DFT results

TeSO4 in Cc, Cl substituting for O (site 2 of 4), 1 in 16 / DFT (LDA) / M$_{tot}$ per cell 1 μ_B / maximum spin magnetic moment on a single atom 0.317 μ_B
Ba$_5$Cr$_5$O$_{14}$ in P-3m1, $\mathrm{F_{O}}$ center (2-fold site), 1 in 14 / r2SCAN+rVV10 (remark: not the ground state) / M$_{tot}$ per cell 13 μ_B / maximum spin magnetic moment on a single atom 2.524 μ_B
fluorite neptunia, $\mathrm{Y_{Np}}$ center, 1 in 8 / DFT-PBEsol / M$_{tot}$ per cell 20 μ_B / maximum spin magnetic moment on a single atom 2.543 μ_B
Zn6S3Se2Te in P3m1, Li substituting for Zn (site 4 of 6), 1 in 18 / vdW-DF2 (remark: doubtful) / M$_{tot}$ per cell 0.072 μ_B / maximum spin magnetic moment on a single atom 0.017 μ_B
Cu$_2$SiS$_3$ in Cmc2$_1$, $\mathrm{Fe_{Si}}$ center, 1 in 6 / TASK (remark: doubtful: the moment doesn't fit the electron count, so bands are partly filled on this k-mesh) / M$_{tot}$ per cell 4.204 μ_B / maximum spin magnetic moment on a single atom 3.607 μ_B
Sc$_2$InF$_7$ in Cmmm, neutral $\mathrm{Va_{F}}$ center (site 1 of 3), 30-atom cell / DFT-r2SCAN / M$_{tot}$ per cell 1 μ_B / maximum spin magnetic moment on a single atom 0.144 μ_B
beta-dialuminium titanium pentaoxide in Cmcm, $\mathrm{Fe_{Ti}}$ center, 1 in 6 / DFT-PBEsol / M$_{tot}$ per cell 4 μ_B / maximum spin magnetic moment on a single atom 2.938 μ_B
Mo$_3$VTe$_8$ in P-6m2, $\mathrm{Se_{Te}}$ center (site 3 of 4), 1 in 24 / CAM-B3LYP (remark: doubtful: the moment doesn't fit the electron count, so bands are partly filled on this k-mesh) / M$_{tot}$ per cell 4 μ_B / maximum spin magnetic moment on a single atom 1.893 μ_B
β-Mn$_3$Al$_9$Si, $\mathrm{Zn_{Al}}$ center (13-fold site), 1 in 18 / DFT-PBEsol (remark: doubtful: the moment doesn't fit the electron count, so bands are partly filled on this k-mesh) / M$_{tot}$ per cell 4.003 μ_B / maximum spin magnetic moment on a single atom 1.081 μ_B
zircon-type lutetium vanadate, $\mathrm{P_{O}}$ center, 1 in 24 / AK13 / M$_{tot}$ per cell 1 μ_B / maximum spin magnetic moment on a single atom 0.413 μ_B
In$_5$GaP$_5$As in Pmm2, neutral $\mathrm{Va_{In}}$ center (site 3 of 5), 24-atom cell / rMS-RPBEl / M$_{tot}$ per cell 1.073 μ_B / maximum spin magnetic moment on a single atom 0.124 μ_B
Mg$_4$Zn$_4$S$_5$Te$_3$ in P3m1, $\mathrm{Bi_{Te}}$ center (site 3 of 3), 1 in 9 / DD-r2SCANH (remark: doubtful) / M$_{tot}$ per cell 0.000 μ_B / maximum spin magnetic moment on a single atom 0.000 μ_B
ferroelectric lithium metaniobate, $\mathrm{Te_{Nb}}$ center, 7.14% Te / AM05 / M$_{tot}$ per cell 0.999 μ_B / maximum spin magnetic moment on a single atom 0.189 μ_B
wolframite-type ScTaO4 in P2/c, Mo substituting for Ta, 1 in 4 / SCAN / M$_{tot}$ per cell 1 μ_B / maximum spin magnetic moment on a single atom 0.810 μ_B
alpha-tellurium(IV) oxide, $\mathrm{Br_{O}}$ center, 1 in 16 / DFT-PBEsol / M$_{tot}$ per cell 0.969 μ_B / maximum spin magnetic moment on a single atom 0.136 μ_B
Mg5VO6 in C2/m, neutral F interstitial, 36-atom cell / DFT-PBEsol / M$_{tot}$ per cell 8 μ_B / maximum spin magnetic moment on a single atom 2.256 μ_B
La$_2$NiGeO$_6$ in C2/m, neutral $\mathrm{Ni_{La}}$ center, 30-atom cell / DFT-PBEsol (remark: not the ground state) / M$_{tot}$ per cell 7 μ_B / maximum spin magnetic moment on a single atom 1.541 μ_B
MgCd5Te6 in R3, neutral Cd vacancy (site 3 of 3), 24-atom cell / r2SCAN+D3(BJ) (remark: doubtful: the moment doesn't fit the electron count, so bands are partly filled on this k-mesh) / M$_{tot}$ per cell 1.45 μ_B / maximum spin magnetic moment on a single atom 0.214 μ_B
Sc7CoBr12 in R-3, Hf substituting for Sc (next to 5 Br and 1 Co), 7.14% Hf / DFT-PBEsol / M$_{tot}$ per cell 1 μ_B / maximum spin magnetic moment on a single atom 0.335 μ_B
Ba$_6$HfO$_8$ in Fm-3m, neutral $\mathrm{Va_{Ba}}$ center, 30-atom cell / rMS-RPBEl / M$_{tot}$ per cell 1.999 μ_B / maximum spin magnetic moment on a single atom 0.322 μ_B
Li$_2$CrO$_2$F in P-3m1, neutral $\mathrm{O_{i}}$ center, 24-atom cell / WC (remark: not the ground state) / M$_{tot}$ per cell 12 μ_B / maximum spin magnetic moment on a single atom 2.305 μ_B
SnF$_3$ in C2/c, $\mathrm{O_{F}}$ center (site 1 of 3), 1 in 36 / DFT-PBEsol / M$_{tot}$ per cell 1 μ_B / maximum spin magnetic moment on a single atom 0.175 μ_B
In$_2$BP$_3$ in I-4m2, $\mathrm{Zn_{In}}$ center, 1 in 10 / DFT-PBEsol (remark: doubtful: the moment doesn't fit the electron count, so bands are partly filled on this k-mesh) / M$_{tot}$ per cell 0.594 μ_B / maximum spin magnetic moment on a single atom 0.023 μ_B
monoclinic gallium monotelluride in C2/m, $\mathrm{Hg_{Ga}}$ center (site 1 of 3), 16.7% Hg / r2SCAN+D3(BJ)-ATM (remark: doubtful) / M$_{tot}$ per cell 0.167 μ_B / maximum spin magnetic moment on a single atom 0.101 μ_B